Computed values

PBEsol ΔSCF on r2SCAN+rVV10 geometries run on α-cristobalite SiO2(101) surface with 4.9 single silanol groups per nm², C atom (in C4H9AlO; bonded to 2 H and Al) of the adsorbed product of the step O-AlMe(OiPr)* + H → O-Al(OiPr)(CH2)* + H2 (earlier: AlMe2(OiPr) monomer binds at O-H and loses Me as CH4), surface concentration Γ = 0.61 nm⁻² (remark: not checked against measurements; the product may have lower forms; about the mean of a spin-split line) finished: shift in C 1s binding energy from that of C bonded to 3 H and Al in dimethylaluminum isopropoxide (DMAI) vapor = 0.44 eV